According to CCSD(T)//ωB97X-D3(BJ), electron-impact dissociative attachment of ZnCl2(CO) gas forming ZnCl(CO) and Cl⁻ (remark: not checked against measurements; a ligand is only loosely held, with no true bond) has a thermochemical threshold at 0 K of 1.05 eV. According to ωB97M-V//ωB97X-D3(BJ), the H⁻ + (CH3)2CHNC(CH3)2⁺ ion-pair channel of gas-phase NiPr2 under electron impact (parent molecule: diisopropylaminyl radical) (remark: not checked against measurements) has a thermochemical threshold at 0 K of 8.54 eV.